Formula & Case & Functional & Remark & net growth per cycle (GPC) of Co at 100 °C [atoms/nm²] & net growth per cycle (GPC) of Si at 100 °C [atoms/nm²] \\
\hline
thermal ALD of CoSi on Co/Si-terminated CoSi(100) from CoCl2, then SiH3Cl & doses: 10 Pa for 2 s then 100 Pa for 10 s, with 5 s purges & a mean-field microkinetic model on rev-vdW-DF2 (worse than guessing on published processes) & this model missed its lab check; growth from the precursor alone may be false; some by-products' volatility is assumed; no growth of CoSi; that may be false, as this functional puts deposition too far uphill; growth may be false, as a reactant would probably just condense & 0.00 & 0.00 \\
thermal ALD recipe for CoSi₂ that doses cobalt 2,4-pentanedionate (Co(acac)3) and then SiH₄ onto the Si-terminated CoSi₂(111) substrate & doses: 10 Pa for 2 s then 100 Pa for 10 s, with 5 s purges, acac: acetylacetonate & a mean-field microkinetic model on optB88-vdW//rev-vdW-DF2 (worse than guessing on published processes) & this model missed its lab check; growth from the precursor alone may be false; the model has no sink for the precursor's carbon, so any that stays limits growth; no growth of CoSi2, with solid SiO2 favoured; that may be false, as this functional puts deposition too far uphill & 0.00 & 0.00 \\